DFT results

- cubic Sc4NiPt3Cu4Sn4 in P-43m: DFT-r2SCAN volume 16.7 Å³ per atom
- cubic TiMoCo6 in Fm-3m: vdW-DF2 volume 12.2 Å³ per atom